SevenNet-0 (machine-learned potential) run on Bi1 Pd6 Zn1 (space group P4/mmm), neutral point defect V_Zn, 32-atom supercell, elemental reference states finished: E_f = 2.58 eV